First-principles data

compound & space group & method & result \\
\hline
Au2Ga2SSe3 & P3m1 & PBE+D3(BJ) & volume 24.1 A^3/atom \\
HfSiSe & P4/nmm & PBE & lowest q = 0 optical phonon frequency ν_opt (minus sign if imaginary) 91.28 cm⁻¹ \\
VSiCSn & P3m1 & PBE & enthalpy of formation 0.71 eV/atom \\
Sb4GaVS10 & Cm & PW91 & calculated E_g 0.43 eV \\